GGA-PBEsol predicts that PdV6Sb (Pm-3) has a ΔEf of -0.14 eV per atom.

PET-OMat-S (machine-learned potential) predicts that Al3CuFe2 (P4/mmm) (uniaxial [110] strain of +1.5%, laterally clamped) (remark: without LO-TO splitting) has an ω_max(Γ) of 360 1/cm.

GGA-PBEsol predicts that Au4Mg3Ca (P4/mmm) has a bulk modulus B of 79 GPa.

BLYP predicts that ZnPdYSi2 (I-4m2) has a density of states within about 0.2 eV of the Fermi energy of 0.207 states/eV per atom.

vdW-DF-cx gives SnSi7 (Cm) ((001) plane strained biaxially by -0.8%) a calculated Eg (direct) of 0.526 eV.

r²SCAN+D3(BJ) gives orthorhombic SiS2 (Ibam) (-1.5% uniaxial strain along [100]) a wavenumber of the lowest-lying optical phonon at the Brillouin zone centre (negative if imaginary) of 86.05 1/cm.

r²SCAN predicts that LaSrGe4 (I-4m2) has an atomic volume of 24.7 Å3/atom.

HSE predicts that IrAgTl2Cl6 (P-3m1) has an atomic volume of 29.6 Å3/atom.